Calculated properties

Formula  Space group  System  Theory  Remark  Isotropic ²⁹Si hyperfine coupling a [MHz]  Axial ²⁹Si hyperfine coupling b (A∥ = a + 2b) [MHz]
monoclinic Ga$_2$O$_3$  -  silicon-beryllium pair (Si$_{\mathrm{Ga}}$–Be$_{\mathrm{Ga}}$), charge +1, spin 1/2, on the Ga site with 4 O at a mean 1.84 Å and the Ga site with 4 O at a mean 1.84 Å, about Cs symmetry, nucleus: Si with 4 O at 1.64 to 1.65 Å, part of the defect, 3.22 Å from the atom with the most spin  PBEsol on HSE06 geometries  the isotropic part lacks core polarization  0.84  -0.36
4H-SiC  -  chlorine-boron pair (Cl$_{\mathrm{C}}$–B$_{\mathrm{C}}$), 4H polytype, charge -1, spin 1/2, on the hexagonal site of C and the quasi-cubic site of C, about C1 symmetry, nucleus: Si with 4 C at 1.88 to 1.90 Å and 1 Si at 2.65 Å, 2.65 Å from the atom with the most spin  DD-PBE0 on HSE06 geometries  rough, as it's sensitive to the k-mesh; the isotropic part lacks core polarization  -29.4  -1.27
c-Si  -  selenium-antimony pair (Se$_{\mathrm{Si}}$–Sb$_{\mathrm{Si}}$), charge 0, spin 1/2, about C3v symmetry, nucleus: Si with 4 Si at 2.35 to 2.36 Å, 3.86 Å from the atom with the most spin, mean of 3 alike  DD-PBE0 on HSE06 geometries  probably depends on the cell's size; the isotropic part lacks core polarization  -12.9  -0.73
zinc-blende SiGe  F-43m, no. 216  tungsten-on-silicon substitution, an ordered alloy, charge 0, spin 1, about Td symmetry, nucleus: Si with 4 Ge at 2.40 Å, 3.95 Å from the atom with the most spin, mean of 12 alike  DD-PBE0 on HSE06 geometries  the isotropic part lacks core polarization  -18.9  -1.06
beta-Si$_3$N$_4$  -  bismuth-on-silicon substitution, charge -2, spin 1/2, about Cs symmetry, nucleus: Si with 4 N at 1.67 to 1.78 Å, 3.46 Å from the atom with the most spin, mean of 2 alike  DD-PBE0 on HSE06 geometries  the isotropic part lacks core polarization  1.72  -1.19
α-quartz SiO2  P3221  Al on Si's site next to S on O's site, charge 0, spin 1/2, about C1 symmetry, nucleus: Si with 3 O at 1.59 to 1.60 Å and 1 S at 2.12 Å, 2.12 Å from the atom with the most spin  PBEsol on HSE06 geometries  the isotropic part lacks core polarization  22.6  0.43
sinoite (Si$_2$N$_2$O)  -  nitrogen-nitrogen pair (N$_{\mathrm{O}}$–N$_{\mathrm{O}}$), charge +1, spin 1/2, about Cs symmetry, nucleus: Si with 4 N at 1.69 to 1.84 Å, 1.84 Å from the atom with the most spin, mean of 2 alike  DFT-HSE06  the isotropic part lacks core polarization  15.7  0.56
HfSiO$_4$  I4$_1$/amd, no. 141  silicon-silicon pair (Si$_{\mathrm{Hf}}$–Si$_{\mathrm{Hf}}$), charge +3, spin 3/2, about C1 symmetry, nucleus: Si with 4 O at 1.60 to 1.70 Å, 1.7 Å from the atom with the most spin  r2SCAN on HSE06 geometries  the isotropic part lacks core polarization  11.6  -0.32
ferroelectric orthorhombic HfO$_2$  -  hydrogen-silicon pair (H$_{\mathrm{i}}$–Si$_{\mathrm{Hf}}$), charge 0, spin 1/2, about C1 symmetry, nucleus: Si with 3 O at 1.64 to 1.66 Å and 1 H at 1.88 Å, part of the defect and with the most spin  DD-PBE0 on HSE06 geometries  this charge is never the stable one; the electron may be partly the host's own; the isotropic part lacks core polarization  -1111  -56.2
HfZrO$_4$  Pc, no. 7  tungsten-silicon pair (W$_{\mathrm{Hf}}$–Si$_{\mathrm{Hf}}$), polar orthorhombic phase, Hf and Zr in alternate (001) planes, charge -1, spin 3/2, about C1 symmetry, nucleus: Si with 4 O at 1.65 to 1.68 Å, part of the defect, 3.91 Å from the atom with the most spin  r2SCAN on HSE06 geometries  the isotropic part lacks core polarization  -0.56  -0.22
ZrSiO4  I41/amd  Y on Zr's site, charge 0, spin 1/2, about C1 symmetry, nucleus: Si with 4 O at 1.60 to 1.66 Å, 1.66 Å from the atom with the most spin  DFT-HSE06  the defect's images may have set the spin's place; the isotropic part lacks core polarization  23.6  -0.86